First-principles data

With r²SCAN+rVV10, we obtain for the reaction Hf(THF)* + 4 Cl* → Hf vacancy + HfCl4(THF)(g) at a top Hf atom (originally bonded to 4 O and 3 Cl) on chlorinated monoclinic HfO2(-111), with 9.2 Cl per nm² (1.31 nm² cell) (remark: not checked against measurements; includes the strain of a crowded layer; may include a rearrangement of the surface) an energy to desorb the etch product of 1.93 eV. With RPBE//r²SCAN+rVV10, we obtain for the reaction Al(hfac)2* + F* → Al vacancy + AlF(hfac)2(g) at a top Al atom (originally bonded to 5 F) on glassy AlF3 (1.39 nm² surface cell) (remark: not checked against measurements; crowded by its periodic images; one site of one small amorphous model) an energy to desorb the etch product of 0.87 eV. Calculations on the reaction Zr(Me2amd)2* + 2 F* → Zr vacancy + ZrF2(Me2amd)2(g) (Me2amd = N,N'-dimethylacetamidinate) at a top Zr atom (originally bonded to 6 F) on (100) surface of β-ZrF4 (1.54 nm² surface cell) with rev-vdW-DF2//r²SCAN+rVV10 (remark: not checked against measurements; a state may be metastable) yield an energy to desorb the etch product of 3.12 eV. Calculations on the reaction Al(NH3)2* + 3 F* → Al vacancy + AlF3(NH3)2(g) at a top Al atom (originally bonded to 3 F and 3 O) on F-terminated α-Al2O3(0001) (10.2 F/nm²) (reconstructed surface, 1.37 nm² cell) with HSE06-D3(BJ)//r²SCAN+rVV10 (remark: not checked against measurements; a state may be metastable; the starting site has a lower form; the surface has many rebuilt forms, and lower ones may exist) yield an energy to desorb the etch product of 5.09 eV. With rev-vdW-DF2//r²SCAN+rVV10, we obtain for the reaction Zr(acac)2* + 2 F* → Zr vacancy + ZrF2(acac)2(g) at a top Zr atom (originally bonded to 6 F) on amorphous ZrF4 (1.39 nm² cell) (remark: not checked against measurements; a state may be metastable; crowded by its periodic images; one site of one small amorphous model) an energy to desorb the etch product of 2.96 eV.